When an adlayer of TiCp on Si-terminated C49-TiSi2(021) (axes a < c < b) (surface cell area 1.36 nm²) is calculated with RPBE//rev-vdW-DF2 (remark: not checked against measurements; at best metastable in rev-vdW-DF2), the mean reaction energy per adsorbate for forming the adlayer from Ti(s), CH4(g) and H2(g), at 4.4 nm⁻² is 5.79 eV. When atomic chlorine adsorbed as a layer on Co/Si-terminated CoSi2(110) (surface cell area 1.21 nm²) is calculated with rev-vdW-DF2 (remark: not checked against measurements; lies above a mixture of thinner and denser layers in rev-vdW-DF2), the mean energy of formation per adsorbate from Cl2(g) at 12.4 per nm² is -1.36 eV. When an adlayer of MoCp on Si-terminated hexagonal MoSi2(10-11) (surface cell area 1.07 nm²) is calculated with r2SCAN+rVV10//rev-vdW-DF2 (remark: not checked against measurements; the surface itself rearranges), the mean reaction energy per adsorbate for forming the adlayer from Mo(s), CH4(g) and H2(g), at 4.7 nm⁻² is 5.75 eV. When CHC on Ru(10-11) (surface cell area 0.93 nm²) is calculated with rev-vdW-DF2, the mean energy of formation per adsorbate from CH4(g) and H2(g) at 7.6 per nm² is 1.93 eV, the mean energy of formation per adsorbate from CH4(g) and H2(g) at 8.6 per nm² is 2.28 eV and the mean energy of formation per adsorbate from CH4(g) and H2(g) at 9.7 per nm² is 2.55 eV. When Mo adatoms on a Mo(321) slab (surface cell area 1.11 nm²) is calculated with RPBE//rev-vdW-DF2 (remark: not checked against measurements), the adsorbate formation energy averaged over the layer, 0.9 nm⁻², taking Mo(s) as the zero of energy for Mo is 0.50 eV, the adsorbate formation energy averaged over the layer, 5.4 nm⁻², taking Mo(s) as the zero of energy for Mo is -0.02 eV, the adsorbate formation energy averaged over the layer, 10.8 nm⁻², taking Mo(s) as the zero of energy for Mo is 0.00 eV and the adsorbate formation energy averaged over the layer, 16.2 nm⁻², taking Mo(s) as the zero of energy for Mo is 0.00 eV. We ran optB88-vdW//rev-vdW-DF2 on an adlayer of CN on Hf/N-terminated HfN(100) (1.03 nm² cell) (remark: not checked against measurements) and found that its average formation energy per adsorbate at a coverage of 1.0 nm⁻², relative to gas-phase CH4, NH3 and H2 is 1.12 eV, its average formation energy per adsorbate at a coverage of 2.9 nm⁻², relative to gas-phase CH4, NH3 and H2 is 1.19 eV, its average formation energy per adsorbate at a coverage of 3.9 nm⁻², relative to gas-phase CH4, NH3 and H2 is 1.22 eV, its average formation energy per adsorbate at a coverage of 4.9 nm⁻², relative to gas-phase CH4, NH3 and H2 is 1.28 eV, its average formation energy per adsorbate at a coverage of 5.8 nm⁻², relative to gas-phase CH4, NH3 and H2 is 1.36 eV and its average formation energy per adsorbate at a coverage of 6.8 nm⁻², relative to gas-phase CH4, NH3 and H2 is 1.49 eV. When Ni* on Ni/Si-terminated NiSi(111) (surface cell area 1.16 nm²) is calculated with rev-vdW-DF2 (remark: not checked against measurements), the adsorbate formation energy averaged over the layer, 0.9 nm⁻², taking Ni(s) as the zero of energy for Ni is -0.51 eV, the adsorbate formation energy averaged over the layer, 2.6 nm⁻², taking Ni(s) as the zero of energy for Ni is -0.53 eV, the adsorbate formation energy averaged over the layer, 5.2 nm⁻², taking Ni(s) as the zero of energy for Ni is -0.32 eV and the adsorbate formation energy averaged over the layer, 7.8 nm⁻², taking Ni(s) as the zero of energy for Ni is -0.23 eV. When MnP-type RhSi(011) (axes b < a < c), Si-terminated, with an atomic I adlayer (surface cell area 1.58 nm²) is calculated with rev-vdW-DF2 (remark: not checked against measurements), the mean energy of formation per adsorbate from I2(g) at 10.1 per nm² is -1.02 eV.